Simulation summary

compound	case	theory	result
bimolecular gas-phase exchange ScBr₃ + SiF₄ → ScBr₂F + SiBrF₃	-	ωB97X-D3(BJ)	length of the reacting Sc–Br bond in the first reactant 2.41 Å; BO_Mayer(Sc–Br) of the reacting bond in reactant 1 1.12; Sc Hirshfeld charge (first reactant) 0.59 e; length of the reacting Si–F bond in the second reactant 1.57 Å; Si-F Mayer BO (reacting bond, reactant 2) 1.20; Hirshfeld atomic charge q(Si) in the second reactant 0.69 e
gas-phase complex formed between ScBr₃ and (CH₃)₂NNH₂ before protolysis releases HBr and leaves Sc(CH₃N(CH₃)NH)Br₂	singlet spin state	ωB97X-D3(BJ)	Sc–Br separation for the bond that undergoes scission in the reaction 2.48 Å; Sc-Br Mayer bond order (bond broken by the reaction) 0.94; H–N separation for the bond that undergoes scission in the reaction 1.02 Å; H-N Mayer bond order (bond broken by the reaction) 0.94; separation of the scandium and nitrogen atoms between which the reaction forms a bond 2.21 Å; Sc-N Mayer bond order (bond formed by the reaction) 0.68